DFT results

Task: estimate the GAM result for cubic Ba2SrIrS6 in Fm-3m, cubic.
Answer: volume 27.0 Å³/atom

Task: estimate the PET-OMat-S (machine-learned potential) result for monoclinic Hf4FeCuP2 in Pm, monoclinic (+2% uniaxial strain along [001]).
Answer: volume 16.6 Å³/atom

Task: estimate the HSE06+D3(BJ) result for C6H8F4Hg2N2 in P-1.
Answer: volume 10.0 Å³/atom

Q: What does SevenNet-0 (machine-learned potential) give for tetragonal FeCo2Ga3 in P4/mmm, tetragonal (+2% biaxial strain in the (001) plane)?
A: The volume is 12.3 Å³/atom.

Q: What does r²SCAN give for monoclinic AlVNb2O8 in Cm, monoclinic (spins alternating (010) planes)?
A: The volume is 12.3 Å³/atom.

Task: estimate the GGA-PBEsol result for Pb4Cu4TeSSe4 in P-1 (-2.4% biaxial strain in the (100) plane).
Answer: volume 22.3 Å³/atom

Task: estimate the PET-OMat-S (machine-learned potential) result for tetragonal NbRhNi2 in P4/mmm, tetragonal.
Answer: volume 13.3 Å³/atom

Task: estimate the GGA-PBEsol result for Ta6FeAlGa in P-6.
Answer: volume 16.4 Å³/atom